[r²SCAN+U] Cu2Mg3O2(AsO4)2 in P-1: formation energy = -1.89 eV atom⁻¹
[phonons alone in r²SCAN, at 300 K] monoclinic Pt4YCa3 in Pm: r2SCAN electron mean free path at 300 K = 23.2 nm
[r²SCAN] dolomite-type SrSn(BO3)2 in R-3: calculated Kane energy at the minimum direct band gap = 2.76 eV
[Meep, on r²SCAN+U] orthorhombic CrFeCa2O5 in Pnma, gap: own, wavelength: 248, period: 100, width: 30, height: 150: wire grid polarizer contrast ratio at 248 nm = 12.1 dB, pass-axis transmittance of the wire grid at 248 nm = 61 %
[DD-r²SCANH] half-Heusler BiPdNd (remark: 4f levels left out): lowest direct band-to-band transition energy minus band gap in DD-r2SCANH = 0.39 eV
[GGA-PBEsol] Na3BaGe3 in P63/m: Allen–Dynes logarithmic average frequency = 11.7 meV, λ⟨ω²⟩ = 58 meV²
[HSE] orthorhombic Zn2HgTe3 in Imm2: magnetic moment per atom = 0.00 Bohr magnetons per atom
[r²SCAN] tetragonal W8Ti (210) in I4/mmm: work function Φ = 4.21 eV